- Y in place of Zn at the 180° domain wall on (21-30) in wurtzite ZnO, an IDB* with a kink every 2½ cells, whose step moves those kinks, charge +1, one defect per 89 Å² of wall: LDA on r2SCAN+rVV10 geometries (remark: not checked against measurements; uncorrected for its images' field, which can attract the wall) defect–wall interaction energy, with attraction counted as positive 0.149 eV, energy difference between the two domains (absolute value) 0.000 eV